{"formula": "S2TeZn3", "sg": "P3m1, no. 156", "case": "Sb incorporated on the Te sublattice (SbTe), 1 in every 4 substituted", "xc": "r²SCAN", "remark": "doubtful: the moment doesn't fit the electron count, so bands are partly filled on this k-mesh", "net spin moment of the cell [μB]": 0.556, "largest spin moment on one atom [μB]": 0.134}
{"formula": "pyrite-type N2Pd", "case": "Al incorporated on the Pd sublattice (AlPd), 1 in every 16 substituted", "xc": "HSE", "remark": "doubtful: it includes the strain energy of another functional's geometry", "substitution energy [eV]": -0.97}
{"formula": "RbKCd2As2", "sg": "P-3m1", "case": "(11-20) surface, 9.0 Å film", "xc": "MACE-MPA-0 (machine-learned potential)", "surface energy [J/m2]": 0.40}
{"formula": "CaHgSn", "case": "thin film exposing the (10-10) face, approx. thickness 8 Å, Ag instead of the outermost Hg", "xc": "GGA-PBEsol", "work function [eV]": 4.34}
{"formula": "Au3Ge", "sg": "P63/mmc, no. 194", "xc": "GGA-PBEsol", "formation energy [eV/atom]": 0.05}
{"formula": "Bi2Ca2Se5", "sg": "P-3m1, no. 164", "case": "Sr incorporated on the Ca sublattice (SrCa), 1 in every 8 substituted", "xc": "rVV10", "substitution energy [eV]": 0.01}
{"formula": "Sr8Ca", "sg": "I4/mmm", "xc": "BLYP", "volume [Å³/atom]": 49.8}
{"formula": "Ge2Hf2Ta", "sg": "P4/mbm, no. 127", "case": "neutral Ge monovacancy (VGe), 30-atom simulation cell", "xc": "r²SCAN", "mean outward shift of the defect site's first shell of neighbours [Å]": -0.037, "largest shift of a host atom [Å]": 0.107}
{"formula": "Ag2CdSiS4", "sg": "I-42m", "case": "(100) surface, 5.5 Å film", "xc": "r²SCAN", "ionization energy [eV]": 6.16}
{"formula": "blue gold (AuIn2)", "case": "Hg incorporated on the In sublattice (HgIn), 1 in every 16 substituted", "xc": "BEEF-vdW", "density of states within about 0.4 eV of the Fermi level [states/eV per atom]": 0.384}
{"formula": "AuRu2Sc3", "sg": "P4/mmm, no. 123", "case": "(110) surface plane, film 9.2 angstroms in thickness", "xc": "HSE", "remark": "doubtful: it includes the strain energy of another functional's geometry", "surface energy [J/m2]": 1.90}
{"formula": "Cs2MgSnTe4", "sg": "I-42m", "case": "(100) surface, 13.6 Å film", "xc": "r²SCAN", "ionization energy [eV]": 5.52}
{"formula": "Ca6NSSn2", "sg": "Fm-3m, no. 225", "case": "In incorporated on the Sn sublattice (InSn), 1 in every 8 substituted", "xc": "PET-MAD-S 1.6 (machine-learned potential)", "substitution energy [eV]": 0.87}
{"formula": "CaSbSc", "sg": "P4/nmm, no. 129", "case": "neutral Sb monovacancy (VSb), 24-atom supercell, referenced to the pure elements", "xc": "GGA-PBEsol", "formation energy [eV]": 3.68}
{"formula": "IrRh2", "case": "thin film exposing the (001) face, thickness: approx. 11 Å", "xc": "GGA-PBEsol", "work function [eV]": 5.47}
{"formula": "Ga3NbZr4", "sg": "I4/mcm, no. 140", "case": "(101) surface plane, film 11.7 angstroms in thickness", "xc": "vdW-DF3-opt1", "work function [eV]": 3.88}
{"formula": "Rb2LiIrH6", "sg": "P-3m1", "case": "(11-20) surface, 11.8 Å film", "xc": "HSE", "electron affinity [eV]": 1.51}
{"formula": "As2U", "sg": "P4/nmm, no. 129", "case": "(100) surface plane, film 7.8 angstroms in thickness", "xc": "GGA-PBEsol", "surface energy [J/m2]": 1.47}
{"formula": "La2MgPt3Zn4", "sg": "P-4m2, no. 115", "xc": "HSE12s", "density of states within about 0.4 eV of the Fermi level [states/eV per atom]": 0.445}
{"formula": "GaNRuSr2", "sg": "P4/mmm, no. 123", "case": "neutral N monovacancy (VN), 30-atom supercell, referenced to the pure elements", "xc": "HSE", "remark": "doubtful: it includes the strain energy of another functional's geometry", "formation energy [eV]": 3.39}
{"formula": "Co2MnSn", "sg": "Fm-3m, no. 225", "case": "Pd incorporated on the Mn sublattice (PdMn), 1 in every 8 substituted", "xc": "r²SCAN", "density of states within about 0.4 eV of the Fermi level [states/eV per atom]": 0.529, "spin polarisation near the Fermi level [%]": -5.50, "net spin moment of the cell [μB]": 39.66, "largest spin moment on one atom [μB]": 3.495}
{"formula": "Al4InLiS4Se4", "sg": "P-42m, no. 111", "xc": "SCAN+rVV10", "hole mass (harmonic mean over directions) [m_e]": 1.266}
{"formula": "Mo3S6Se2V", "sg": "Imm2, no. 44", "case": "Te incorporated on the Se sublattice (Te_Se), 1 in every 4 substituted", "xc": "rVV10", "remark": "doubtful", "density of states within about 0.4 eV of the Fermi level [states/eV per atom]": 0.390}
{"formula": "AgTi2", "sg": "I4/mmm, no. 139", "case": "W incorporated on the Ag sublattice (WAg), 1 in every 9 substituted", "xc": "OFR2", "remark": "doubtful: it includes the strain energy of another functional's geometry", "substitution energy [eV]": 0.83}